Simulation summary

Antisite P on the In sublattice next to C replacing P (P_{In}–C_{P}) in indium phosphide (InP) (charge 0, spin 1/2, about Cs symmetry, nucleus: C with 1 P at 1.79 Å and 3 In at 2.32 to 2.35 Å, part of the defect, 3.82 Å from the atom with the most spin) was studied in HSE06, where its principal ¹³C hyperfine value (smallest in size) equals 56.9 MHz, its principal ¹³C hyperfine value (middle in size) equals 57.6 MHz, its principal ¹³C hyperfine value (largest in size) equals 71.8 MHz and its core-polarization part of the isotropic ¹³C hyperfine coupling equals -2.96 MHz.